Calculated properties

- am-HfO$_{2}$ with a surface OH concentration of 6.7 per nm², C atom (bonded to 3 H and C; one of 4 alike) of intact adsorbed Si(OEt)4, surface concentration Γ = 0.84 nm⁻²: r2SCAN ΔSCF on r2SCAN+rVV10 geometries (remark: not checked against measurements; one small patch, and a learned potential made the glass; a bond of the surface opens) core-level C 1s binding-energy shift (relative to C bonded to 3 H and C in gaseous Si(OEt)4) -0.74 eV, initial-state part of the C 1s shift (relative to C bonded to 3 H and C in gaseous Si(OEt)4) 0.32 eV, final-state (screening) part of the C 1s shift (relative to C bonded to 3 H and C in gaseous Si(OEt)4) -1.06 eV
- clean W(110), C atom (in C4H10AlO; bonded to H, O and 2 C) of reacted AlMe2(OiPr) (split into C4H10AlO (on W) and CH3 (on W)), surface concentration Γ = 0.88 nm⁻²: PBEsol ΔSCF on r2SCAN+rVV10 geometries (remark: not checked against measurements; other products may be lower) core-level C 1s binding-energy shift (relative to C bonded to H, O and 2 C in gaseous AlMe2(OiPr), after adding the adsorbate-free surface's work function) -0.43 eV
- Ru(0001)-(1×1)-H with H in all fcc hollows, C atom (in C7H20NSi, which has no bond to the surface; bonded to 3 H and C; one of 2 alike) of reacted SiMe3(NEt2) (turned into C7H20NSi (with H from the slab, with no bond to the surface)), surface concentration Γ = 0.99 nm⁻²: RPBE ΔSCF on r2SCAN+rVV10 geometries (remark: not checked against measurements; other products may be lower; the hole is probably overscreened in this small cell; a charge-transfer final state, so the main line may lie higher) core-level C 1s binding-energy shift (relative to C bonded to 3 H and C in gaseous SiMe3(NEt2), after adding the adsorbate-free surface's work function) 0.88 eV
- amorphous SiO2 with 4.1 OH per nm², C atom (in C5H5Hf; bonded to H, 2 C and Hf; one of 5 alike) of the adsorbed product of the step O-H* + (O)2Hf(C5H5)(NMe2)* → (O)3Hf(C5H5)* + HNMe2 (earlier: HfCp(NMe2)3 binds at O-H and loses NMe2 as HNMe2, then the grafted group loses NMe2 as HNMe2 to another O-H), coverage 0.69 per nm²: HSE06 ΔSCF on r2SCAN+rVV10 geometries (remark: not checked against measurements; one small patch, and a learned potential made the glass; the surface is metastable, as it has a lower form; the product may have lower forms) C 1s BE shift from gas-phase CpHf(NMe2)3 (reference atom: C bonded to H, 2 C and Hf) 0.72 eV
- hydroxylated α-Al$_{2}$O$_{3}$(0001) surface with 15.3 bridging OH groups per nm², C atom (bonded to 2 H, C and Zn; one of 2 alike) of intact adsorbed ZnEt2, surface concentration Γ = 0.73 nm⁻²: r2SCAN ΔSCF on r2SCAN+rVV10 geometries (remark: not checked against measurements) core-level C 1s binding-energy shift (relative to C bonded to 2 H, C and Zn in gaseous ZnEt2) -1.58 eV, initial-state part of the C 1s shift (relative to C bonded to 2 H, C and Zn in gaseous ZnEt2) -0.68 eV, final-state (screening) part of the C 1s shift (relative to C bonded to 2 H, C and Zn in gaseous ZnEt2) -0.90 eV
- bare TiN(100) surface, C atom (in C9H24HfN3; bonded to 2 H, N and C; one of 3 alike) of the adsorbed product of the step Hf(NEtMe)4 → Hf(NEtMe)3* + NEtMe*, surface concentration Γ = 0.86 nm⁻²: RPBE ΔSCF on r2SCAN+rVV10 geometries (remark: not checked against measurements; the product may have lower forms; the hole is probably overscreened in this small cell) core-level C 1s binding-energy shift (relative to C bonded to 2 H, N and C in gaseous Hf(NEtMe)4, after adding the adsorbate-free surface's work function) -1.48 eV
- nitrided SiO2 on the polar faces of 4H-SiC, C atom (bonded to 4 Si at 1.78 to 1.88 Å; 3.5 Å from the defect's centre; 1.6 Å into the 4H-SiC from the interface at the Si face (0001) of 4H-SiC) at interstitial H (charge +1; 1.6 Å into the amorphous SiO2 from the interface at the Si face (0001) of 4H-SiC) in a stack: HSE06 ΔSCF (remark: atoms' shifts narrowly missed their lab check; one small model of the interface) C 1s BE shift vs. the same atom without the defect 1.53 eV
- bare RuAl(110) surface, C atom (bonded to H and 2 C, and to 2 Ru of the surface; one of 2 alike) of intact adsorbed CoCp2, surface concentration Γ = 1.00 nm⁻²: r2SCAN ΔSCF on r2SCAN+rVV10 geometries (remark: not checked against measurements; partly dissociated, with a bond stretched by over 18%; at best metastable, as a reacted form is lower) ΔE$_{B}$(C 1s) relative to C bound to 4 H in CH$_{4}$(g), with the adsorbate-free work function φ added to the Fermi-referenced E$_{B}$ -1.42 eV, C 1s binding-energy shift excluding final-state relaxation, with the pre-adsorption surface work function added (reference: C bonded to 4 H in gas-phase CH$_{4}$) 3.01 eV, core-hole relaxation component of the carbon 1s binding energy shift relative to C bonded to 4 H in an isolated CH$_{4}$ molecule, vacuum-aligned by adding the work function of the adsorbate-free slab -4.43 eV
- diamond (carbon), complex formed by an interstitial hydrogen atom and a carbon self-interstitial (H$_{i}$–C$_{i}$), charge -1, atom: C with 1 H at 1.01 Å and 3 C at 1.31 to 1.44 Å, part of the defect: HSE06 ΔSCF on r2SCAN geometries (remark: such values missed their lab check; it made C-H's shift too negative) ΔE$_{B}$(C 1s) relative to the perfect crystal -4.05 eV
- clean Ir(111), C atom (bonded to 3 H and Si; one of 2 alike) of intact adsorbed SiMe2(NMe2)2, surface concentration Γ = 0.98 nm⁻²: RPBE ΔSCF on r2SCAN+rVV10 geometries (remark: not checked against measurements; the hole is probably overscreened in this small cell) work-function-corrected C 1s BE shift (adsorbate-free surface Φ added) relative to C bonded to 3 H and Si in gas-phase Me2Si(NMe2)2 0.18 eV
- Mo(110)-(2×1) with 0.5 ML of O in threefold hollow sites, C atom (in C5H7O2; bonded to 3 H and C; one of 2 alike) of reacted acetylacetone (enol) (split into C5H7O2 (on Mo) and H (on Mo)), surface concentration Γ = 0.89 nm⁻²: RPBE ΔSCF on r2SCAN+rVV10 geometries (remark: not checked against measurements; other products may be lower) core-level C 1s binding-energy shift (relative to C bonded to 3 H and C in gaseous Hacac, 1.49 Å from its heavy neighbour, after adding the adsorbate-free surface's work function) -1.02 eV
- pristine (001) facet of C54-type TiSi$_{2}$, C atom (bonded to 3 H and N; one of 4 alike) of intact adsorbed SiMe2(NMe2)2, surface concentration Γ = 0.64 nm⁻²: r2SCAN ΔSCF on r2SCAN+rVV10 geometries (remark: not checked against measurements; the thin slab distorts; the surface is metastable, as it has a lower form) work-function-corrected C 1s BE shift (adsorbate-free surface Φ added) relative to C bonded to 3 H and N in gas-phase Me2Si(NMe2)2 -0.94 eV, initial-state part of the C 1s shift (relative to C bonded to 3 H and N in gaseous SiMe2(NMe2)2, after adding the adsorbate-free surface's work function) 1.23 eV, final-state (screening) part of the C 1s shift (relative to C bonded to 3 H and N in gaseous SiMe2(NMe2)2, after adding the adsorbate-free surface's work function) -2.17 eV
- clean Cu(111), C atom (bonded to 3 H and C) of intact adsorbed EtI, surface concentration Γ = 1.14 nm⁻²: RPBE ΔSCF on r2SCAN+rVV10 geometries (remark: not checked against measurements) core-level C 1s binding-energy shift (relative to C bonded to 3 H and C in gaseous EtI, after adding the adsorbate-free surface's work function) -1.32 eV
- Si0.5Ge0.5(100)-(2×1), with one H on each dimer atom, C atom (bonded to H, C and N; one of 2 alike) of intact adsorbed 1,3-dimethylimidazol-2-ylidene, coverage 0.82 per nm²: HSE06 ΔSCF on r2SCAN+rVV10 geometries (remark: not checked against measurements; one random arrangement of the alloy; at best metastable, as a reacted form is lower; a bond of the surface opens; less sure, as electrons probably drifted into a level that the hole pulls down) core-level C 1s binding-energy shift (relative to C bonded to H, C and N in gaseous IMe) 0.80 eV
- diamond cubic silicon, complex formed by an interstitial carbon atom and substitutional tellurium (C$_{i}$–Te$_{Si}$), charge +2, atom: C with 4 Si at 1.80 to 1.95 Å, part of the defect: HSE06 ΔSCF on r2SCAN geometries (remark: such values missed their lab check; one k-point can split like atoms by about 0.3 eV) C 1s core-level binding energy shift relative to substitutional C on the Si site in charge state 0 -0.48 eV
- bare CoSi$_{2}$(111) slab whose topmost trilayer is Si–Co–Si, C atom (bonded to 2 O and C) of intact adsorbed acetic acid, surface concentration Γ = 0.91 nm⁻²: r2SCAN ΔSCF on r2SCAN+rVV10 geometries (remark: not checked against measurements; at best metastable, as a reacted form is lower) C 1s CLS (reference: C bonded to 2 O and C in AcOH gas, adsorbate-free surface WF added) -2.25 eV, initial-state C 1s CLS vs C bonded to 2 O and C in AcOH(g), with the adsorbate-free surface work function Φ added 2.69 eV, final-state contribution to the C 1s core-level shift relative to C bonded to 2 O and C in gas-phase AcOH after adding the work function of the adsorbate-free surface -4.94 eV
- hydroxylated monoclinic ZrO2(-111), with 4.5 bridging OH per nm², C atom (in C3H5O2; bonded to 3 H and C) of reacted EtCOOH (split into C3H5O2 (on Zr) and H (on O)), coverage 0.75 per nm²: HSE06 ΔSCF on r2SCAN+rVV10 geometries (remark: not checked against measurements; other products may be lower) core-level C 1s binding-energy shift (relative to C bonded to 3 H and C in gaseous EtCOOH) -1.37 eV